DFT results

(11-20) trigonal InGaNAs surface (P3m1, no. 156), slab thickness = 7.5 Å | DFT-PBEsol | electron affinity 4.52 eV
trigonal LiAg (P3m1, no. 156), neutral silver-site vacancy (VAg) (site 2 of 2), 36-atom supercell | r2SCAN+D4 | density of states within about 0.4 eV of the Fermi level 0.328 states/eV per atom
(11-20) trigonal ordered Mg0.5Cd0.5S0.5Se0.5 surface (P3m1, no. 156), slab thickness = 4.2 Å | HSE06@PBE | theoretical smallest direct gap 3.719 eV
(100) tetragonal ordered Mg0.2Cd0.8Se0.4Te0.6 surface (I-4m2, no. 119), slab thickness = 9.0 Å | DFT-PBEsol | electron affinity 3.98 eV